First-principles data

Within PET-MAD-S 1.6 (machine-learned potential), Al₅PAs₄ [I4̄m2] is found to have a V/N of 22.4 A^3/atom.
Within GGA-PBE, the (100) surface plane of MnP-type nickel monosilicide (7.6 Å slab) is found to have a DOS near E_F (about ±0.2 eV) of 0.568 states/eV per atom.
Within r2SCAN meta-GGA, a neutral N vacancy (site 2 of 4) in Ge3N4 [P31c] (28-atom cell) is found to have a calculated max. energy gap near E_F of 1.545 eV and a calculated ε(lowest unoccupied) − ε(highest occupied) of 0.000 eV.
KH2OBr2Cl [Pc] was studied in GGA-PBEsol, where its enthalpy of formation equals -1.05 eV/atom.
Within HSE06 hybrid DFT, C substituting for N in Al3NO3 [R-3m] (1 in 4) is found to have a calculated max. energy gap near E_F of 2.714 eV, a calculated ε(lowest unoccupied) − ε(highest occupied) of 0.000 eV, a total spin magnetic moment of the cell of 1 μ_B and a maximum spin magnetic moment on a single atom of 0.397 μ_B.
The (110) surface plane of NbBi [I4₁md] (8.2 Å slab) was studied in r2SCAN meta-GGA (remark: doubtful: it includes the strain energy of another functional's geometry), where its surface energy equals 0.80 J/m2.
Within rSCAN, the (112̄0) surface plane of Zn₃STe₂ [P3m1] (6.2 Å slab) (remark: doubtful: it includes the strain energy of another functional's geometry) is found to have a surface energy of 0.30 J/m2.
Within PET-OMat-S (machine-learned potential), Hᵢ (q = 0) in BaAgBi [P6₃/mmc] (24-atom host supercell, chemical potentials taken from the elemental phases) is found to have an energy of formation of 0.32 eV.